When the aqueous reaction H3PO4 + Sn(OH)3(OSnF(OH)2) → SnF(OH)2(OP(O)(OH)2) + Sn(OH)4 (undissociated molecules at 1 mol/L in pure water, no explicit solvent) is calculated with LC-ωPBE-D3(BJ)/SMD//B3LYP-D4 (remark: checked against only a few measurements), the Gibbs free energy change for the reaction at 25 °C is -7.0 kJ/mol.

We ran r2SCAN-D4/SMD//B3LYP-D4 on the solution reaction HF + In(NH₂)₂(NH₃)(NHIn(NH₂)₂(NH₃)) → InF(NH₂)₂(NH₃) + In(NH₂)₃(NH₃) (solvent: water) (undissociated solutes at 1 mol L⁻¹ in pure water, no explicit solvent molecules) (remark: checked against only a few measurements; the continuum hydrates HF too weakly) and found that its Gibbs free energy change for the reaction at 25 °C is -78.6 kJ/mol.

We ran PBE0-D3(BJ)/SMD//B3LYP-D4 on the aqueous reaction H2O2 + Si(OH)3(Ge(GeH3)3) → H2O + Si(OH)3(OGe(GeH3)3) (undissociated molecules at 1 mol/L in pure water, no explicit solvent) (remark: checked against only a few measurements) and found that its Gibbs free energy change for the reaction at 25 °C is -430.0 kJ/mol.

When the aqueous reaction H2O2 + SiF2(OH)(GeH3) → H2O + SiF2(OH)(OGeH3) (undissociated molecules at 1 mol/L in pure water, no explicit solvent) is calculated with DLPNO-CCSD(T)/CBS//B3LYP-D4 plus ωB97M-V/SMD solvation (remark: checked against only a few measurements), the Gibbs free energy change for the reaction at 25 °C is -481.4 kJ/mol.

We ran ωB97M-V/SMD//B3LYP-D4 on the aqueous reaction HOCl + H16Si10 (SMILES [SiH2]1[SiH]2[SiH2][SiH]3[SiH2][SiH]1[SiH2][SiH]([SiH2]2)[SiH2]3) → HCl + H16OSi10 (SMILES O[Si]12[SiH2][SiH]3[SiH2][SiH]([SiH2][SiH]([SiH2]3)[SiH2]1)[SiH2]2) (undissociated molecules at 1 mol/L in pure water, no explicit solvent) (remark: checked against only a few measurements) and found that its Gibbs free energy change for the reaction at 25 °C is -310.1 kJ/mol and its electronic energy of reaction is -317.0 kJ/mol.

We ran ωB97M-V/C-PCM//B3LYP-D4 on the formation of Si(OH)₃(OP(O)(OH)₂) and SiF(OH)₃ from Si(OH)₃(OSiF(OH)₂) and H₃PO₄ in water (undissociated solutes at 1 mol L⁻¹ in pure water, no explicit solvent molecules) (remark: checked against only a few measurements) and found that its Gibbs free energy change for the reaction at 25 °C is 8.5 kJ/mol.

When the process NH₂OH + Ge(OH)(GeH₃)₃ → Ge(OH)(GeH₃)₂(ONH₂) + GeH₄ in the aqueous phase (undissociated solutes at 1 mol L⁻¹ in pure water, no explicit solvent molecules) is calculated with LC-ωPBE-D3(BJ)/SMD//B3LYP-D4 (remark: checked against only a few measurements), the Gibbs free energy change for the reaction at 25 °C is 0.4 kJ/mol.

We ran LC-ωPBE-D3(BJ)/SMD//B3LYP-D4 on the aqueous reaction HCl + Sc(OH)2(NHScF2(H2O))(H2O) → Sc(OH)2(NH2)(H2O) + ScF2Cl(H2O) (undissociated molecules at 1 mol/L in pure water, no explicit solvent) (remark: checked against only a few measurements) and found that its Gibbs free energy change for the reaction at 25 °C is -103.9 kJ/mol.

We ran ωB97M-V/C-PCM//B3LYP-D4 on the process Si(NH₂)₃(NHSiH₃) + H₂O₂ → NH₃ + Si(NH₂)₂(OOH)(NHSiH₃) in the aqueous phase (undissociated solutes at 1 mol L⁻¹ in pure water, no explicit solvent molecules) (remark: checked against only a few measurements) and found that its Gibbs free energy change for the reaction at 25 °C is -40.2 kJ/mol.

We ran PBE0-D3(BJ)/SMD//B3LYP-D4 on the process SiH₂F(SiH₃) + S(O)₂(OH)(OOH) → SiH₂F(OSiH₃) + H₂SO₄ in the aqueous phase (undissociated solutes at 1 mol L⁻¹ in pure water, no explicit solvent molecules) (remark: checked against only a few measurements) and found that its Gibbs free energy change for the reaction at 25 °C is -531.3 kJ/mol.

When the aqueous reaction SiHF(SiH3)2 + HOCl → HCl + SiF(OH)(SiH3)2 (undissociated molecules at 1 mol/L in pure water, no explicit solvent) is calculated with ωB97M-V/SMD//B3LYP-D4 (remark: checked against only a few measurements), the Gibbs free energy change for the reaction at 25 °C is -347.8 kJ/mol and the electronic energy of reaction is -355.6 kJ/mol.

When the aqueous reaction Br2 + Cd(OH)(SH)(H2O)2 → SHBr + CdBr(OH)(H2O)2 (undissociated molecules at 1 mol/L in pure water, no explicit solvent) is calculated with ωB97M-V/SMD//B3LYP-D4 (remark: checked against only a few measurements), the Gibbs free energy change for the reaction at 25 °C is -94.4 kJ/mol and the electronic energy of reaction is -97.2 kJ/mol.

We ran PBE0-D3(BJ)/SMD//B3LYP-D4 on the process H₂O₂ + SiH(OH)₂(NHSiH₃) → SiH₃(NH₂) + SiH(OH)₂(OOH) in the aqueous phase (undissociated solutes at 1 mol L⁻¹ in pure water, no explicit solvent molecules) (remark: checked against only a few measurements) and found that its Gibbs free energy change for the reaction at 25 °C is -10.0 kJ/mol.

We ran r2SCAN-D4/SMD//B3LYP-D4 on H₂O₂(aq) + Al(OH)₂(OAlCl₂(H₂O))(H₂O)(aq) → AlCl₂(OOH)(H₂O)(aq) + Al(OH)₃(H₂O)(aq) (undissociated solutes at 1 mol L⁻¹ in pure water, no explicit solvent molecules) (remark: checked against only a few measurements) and found that its Gibbs free energy change for the reaction at 25 °C is 60.6 kJ/mol.

We ran ωB97M-V/C-PCM//B3LYP-D4 on the formation of P(O)(OH)₂(OGe(OH)₂(GeH₃)) and GeH₃(OH) from H₃PO₄ and Ge(OH)₂(GeH₃)(OGeH₃) in water (undissociated solutes at 1 mol L⁻¹ in pure water, no explicit solvent molecules) (remark: checked against only a few measurements) and found that its Gibbs free energy change for the reaction at 25 °C is -7.2 kJ/mol.

When the aqueous reaction H3PO4 + Hf(OH)3(NHHf(OH)3) → P(O)(OH)2(OHf(OH)3) + Hf(OH)3(NH2) (undissociated molecules at 1 mol/L in pure water, no explicit solvent) is calculated with LC-ωPBE-D3(BJ)/SMD//B3LYP-D4 (remark: checked against only a few measurements), the Gibbs free energy change for the reaction at 25 °C is -95.0 kJ/mol.

We ran PBE0-D3(BJ)/SMD//B3LYP-D4 on the aqueous reaction SiH(CH3)2(OSiH3) + H3PO4 → P(O)(OH)2(OSiH(CH3)2) + SiH3(OH) (undissociated molecules at 1 mol/L in pure water, no explicit solvent) (remark: checked against only a few measurements) and found that its Gibbs free energy change for the reaction at 25 °C is 3.0 kJ/mol.

We ran ωB97M-V/C-PCM//B3LYP-D4 on the aqueous reaction SiF3(N(CH3)2) + HF → CH3(NHCH3) + SiF4 (undissociated molecules at 1 mol/L in pure water, no explicit solvent) (remark: checked against only a few measurements) and found that its Gibbs free energy change for the reaction at 25 °C is -52.4 kJ/mol.

When the process HF + GeF₂(OH)(SiH₃) → GeF₃(OH) + SiH₄ in the aqueous phase (undissociated solutes at 1 mol L⁻¹ in pure water, no explicit solvent molecules) is calculated with r2SCAN-D4/SMD//B3LYP-D4 (remark: checked against only a few measurements; the continuum hydrates HF too weakly), the Gibbs free energy change for the reaction at 25 °C is -16.9 kJ/mol.

We ran ωB97M-V/SMD//B3LYP-D4 on the formation of Si(OH)₂(CH₃)(OC(O)(CH₃)) and SiH₃(OH) from CH₃COOH and Si(OH)₂(CH₃)(OSiH₃) in water (undissociated solutes at 1 mol L⁻¹ in pure water, no explicit solvent molecules) (remark: checked against only a few measurements) and found that its Gibbs free energy change for the reaction at 25 °C is 22.1 kJ/mol and its electronic energy of reaction is 22.6 kJ/mol.

When the aqueous reaction H2O + H16GeO2Si9 (SMILES [OH][Ge]1([OH])[SiH]2[SiH2][SiH]3[SiH2][SiH]([SiH2]2)[SiH2][SiH]1[SiH2]3) → H18GeO3Si9 (SMILES [OH][Ge]([OH])([OH])[SiH]1[SiH2][SiH]2[SiH2][SiH2][SiH2][SiH]([SiH2]2)[SiH2]1) (undissociated molecules at 1 mol/L in pure water, no explicit solvent) is calculated with r2SCAN-D4/SMD//B3LYP-D4 (remark: checked against only a few measurements), the Gibbs free energy change for the reaction at 25 °C is 5.4 kJ/mol.

We ran r2SCAN-D4/SMD//B3LYP-D4 on the process CH₃C(O)OOH + SiF₂(OH)(CH₂SiH₃) → CH₃COOH + SiF₂(OH)(OCH₂SiH₃) in the aqueous phase (undissociated solutes at 1 mol L⁻¹ in pure water, no explicit solvent molecules) (remark: checked against only a few measurements) and found that its Gibbs free energy change for the reaction at 25 °C is -286.9 kJ/mol.

We ran PBE0-D3(BJ)/SMD//B3LYP-D4 on the solution reaction HF + Si(NH₂)₃(NHSi(OH)₃) → Si(NH₂)₄ + SiF(OH)₃ (solvent: water) (undissociated solutes at 1 mol L⁻¹ in pure water, no explicit solvent molecules) (remark: checked against only a few measurements; the continuum hydrates HF too weakly) and found that its Gibbs free energy change for the reaction at 25 °C is -58.0 kJ/mol.

We ran ωB97M-V/SMD//B3LYP-D4 on the aqueous reaction HBr + Zn(OH)(TeH)(H2O)2 → ZnBr(OH)(H2O)2 + TeH2 (undissociated molecules at 1 mol/L in pure water, no explicit solvent) (remark: checked against only a few measurements) and found that its Gibbs free energy change for the reaction at 25 °C is -50.1 kJ/mol and its electronic energy of reaction is -48.5 kJ/mol.